First-principles data

| Formula | Space group | System | Method | Remark | Result |
|---|---|---|---|---|---|
| Gd2GaTaO7 | Imma | - | DFT (r2SCAN) | - | density 8.29 g/cm³; energy above competing phases 51 meV/atom; cohesive energy 6.74 eV/atom |
| Ba4Zn4Ge19 | R3 | P incorporated on the Ge sublattice | a hydrogen-like model (on r²SCAN's band mass) | a hydrogen-like estimate | P's donor level below the conduction-band bottom 0.01 eV; defect's deepest level, from the nearer band edge 0.01 eV |